DFT results

Crystal & System & Theory & Remark & Ground-state charge state in the p-type limit (E$_{F}$ at the Si VBM) [e] & q at E$_{F}$ = E$_{CBM}$ of Si [e] \\
\hline
N on Si's site near the interface of SiO2 on Si(001) (model 2) & 0.8 Å into the a-SiO$_{2}$ from interface 1 & HSE06 & one site in one model; shallow levels aren't counted; includes a wider rearrangement of the stack; its rebonding leaves an atom further out short of a bond; its depth differs with its charge & 1 & -1 \\
a Si vacancy near the interface of HfO2/SiO2 on Si(110) & 6.5 Å into the Si from interface 4, the lower (110) face of Si against SiO2, at a site bonded to 4 Si & TASK & one site in one model; shallow levels aren't counted; a nearby site is lower; a lower state of another sort isn't counted & 0.00 & -2 \\